Within r2SCAN+rVV10//rev-vdW-DF2, NH2NH adsorbed on Ru(0001) precovered with 1.9 acac per nm² (1.59 nm² cell, acac: acetylacetonate) (remark: the same calculation in rev-vdW-DF2 missed its lab check on clean surfaces; the clean surface's cell may differ in width) is found to have an E_ads − E_ads(clean surface), positive if weaker of 0.24 eV.
Within RPBE//rev-vdW-DF2, Mo(N(CH3)2)4 adsorbed on Mo(110) precovered with 4.6 NH per nm² (1.75 nm² cell) (remark: the same calculation in rev-vdW-DF2 missed its lab check on clean surfaces; an adsorbed state may be short-lived) is found to have an E_ads − E_ads(clean surface), positive if weaker of 0.96 eV.